Simulation summary

(CH3)3CNH2 on F-precovered Rh(111) (9.9 F/nm²), cell cross-section 1.01 nm^2
functional: RPBE//rev-vdW-DF2
remark: the same calculation in rev-vdW-DF2 missed its lab check on clean surfaces
adsorption energy (negative if bound): -0.90 eV
change in adsorption energy from the clean surface (positive if weaker): -0.58 eV

MoF5 on the (110) surface of molybdenum precovered with 10.7 CO species per nm², cell cross-section 1.12 nm^2
functional: rev-vdW-DF2
remark: this method missed its lab check on clean surfaces
adsorption energy (negative if bound): -1.37 eV

GaMe3 adsorbed on hydroxylated monoclinic ZrO2(-111), with 2.3 terminal OH, 2.3 bridging OH and 2.3 H2O per nm², 0.75 intact molecules per nm²
functional: r2SCAN+rVV10
remark: not checked against measurements; a bond of the surface opens
adsorption energy (negative if bound): -1.13 eV

C2H6 adsorbed on fluorinated bixbyite In2O3(111), with 3.4 bridging F per nm², coverage 0.56 per nm², intact
functional: r2SCAN+rVV10
remark: not checked against measurements
adsorption energy (negative if bound): -0.45 eV

Co(CO)3(NO)(ads) on (Al,Co)-terminated CoAl(110) with CH3CH(CH2)CH3(ads) already present at 2.2 nm⁻², cell cross-section 0.91 nm^2
functional: optB88-vdW//rev-vdW-DF2
remark: the same calculation in rev-vdW-DF2 missed its lab check on clean surfaces; an adsorbed state may be short-lived; it may split as it lands
adsorption energy (negative if bound): -2.97 eV

CO on TaSi2(10-12) with Si termination and an O precoverage of 5.9 per nm², cell cross-section 1.53 nm^2
functional: r2SCAN+rVV10//rev-vdW-DF2
remark: the same calculation in rev-vdW-DF2 missed its lab check on clean surfaces; the surface itself rearranges
adsorption energy (negative if bound): -1.60 eV
change in adsorption energy from the clean surface (positive if weaker): -0.10 eV

Ru(cod)(CO)3 adsorbed on Ru(0001) precovered with 7.5 NH per nm², 1.59 nm² cell, cod: 1,5-cyclooctadiene
functional: r2SCAN+rVV10//rev-vdW-DF2
remark: the same calculation in rev-vdW-DF2 missed its lab check on clean surfaces; it may split as it lands; the layer has a lower arrangement that the search missed
adsorption energy (negative if bound): -3.90 eV

RuO4 adsorption on OH- and H-covered Ge(100)-2×1, one OH and one H per dimer, all OH on the same side of the row, 0.78 intact molecules per nm²
functional: r2SCAN+rVV10
remark: not checked against measurements; the gap nearly closes, so it's sensitive to the cell and method; at best metastable, as a reacted form is lower in r2SCAN+rVV10
adsorption energy (negative if bound): -0.81 eV

Cu(hfac)(cod) adsorbed on Al-terminated θ-CuAl2(001) precovered with 13.7 H per nm², 1.83 nm² cell, cod: 1,5-cyclooctadiene, hfac: hexafluoroacetylacetonate
functional: RPBE//rev-vdW-DF2
remark: the same calculation in rev-vdW-DF2 missed its lab check on clean surfaces; the surface itself rearranges; the layer rearranges into a higher form than its reference, and a lower one may exist; an adsorbed state may be short-lived; it may split as it lands; may include a further rebuilding of the surface
adsorption energy (negative if bound): -0.49 eV

Pt(CH3)2(CO)2 adsorbed on Si-terminated PtSi(011) (axes b < a < c) precovered with 17.7 Pt per nm², cell cross-section 1.58 nm^2
functional: RPBE//rev-vdW-DF2
remark: the same calculation in rev-vdW-DF2 missed its lab check on clean surfaces; an adsorbed state may be short-lived; it may split as it lands
adsorption energy (negative if bound): -0.79 eV

AlH(CH3)Cl on Al/Ru-terminated RuAl(110)
functional: r2SCAN+rVV10//rev-vdW-DF2
remark: the same calculation in rev-vdW-DF2 missed its lab check; the slab's lower magnetic state isn't used
adsorption energy (negative if bound): -3.28 eV
formation energy (against Al(s), CH4(g), HCl(g) and H2(g)): -3.23 eV

adsorbed NO on Si(111):Cl with every surface Si site bearing one Cl, 0.87 intact molecules per nm²
functional: rev-vdW-DF2//r2SCAN+rVV10
remark: not checked against measurements; the gap nearly closes, so it's sensitive to the cell and method; at best metastable, as a reacted form is lower in r2SCAN+rVV10
adsorption energy (negative if bound): -0.10 eV

Si2Cl6 adsorbed on Ni/Si-terminated NiSi(111) precovered with 1.9 dmap per nm², 1.54 nm² cell, dmap: 1-dimethylamino-2-propoxide
functional: rev-vdW-DF2
remark: this method missed its lab check on clean surfaces; the layer has a lower arrangement that the search missed
adsorption energy (negative if bound): -0.56 eV

hexafluoroacetylacetone (enol) adsorbed on hydroxylated rutile SnO2(110), with 4.7 terminal OH and 4.7 bridging OH per nm², coverage 0.78 per nm², intact
functional: rev-vdW-DF2//r2SCAN+rVV10
remark: not checked against measurements; depends on the slab's thickness
adsorption energy (negative if bound): -0.65 eV

SiMe3Cl adsorbed on bare diamond(100), with symmetric dimers (2×1), 0.99 intact molecules per nm²
functional: HSE06-D3//r2SCAN+rVV10
remark: the same calculation in r2SCAN+rVV10 missed its lab check; at best metastable, as a reacted form is lower in r2SCAN+rVV10
adsorption energy (negative if bound): -0.46 eV

MoO2Cl2 adsorbed on Si-terminated Mo3Si(110) precovered with 14.8 H per nm², 1.35 nm² cell
functional: r2SCAN+rVV10//rev-vdW-DF2
remark: the same calculation in rev-vdW-DF2 missed its lab check on clean surfaces; the layer rearranges into a higher form than its reference, and a lower one may exist; an adsorbed state may be short-lived
adsorption energy (negative if bound): -2.95 eV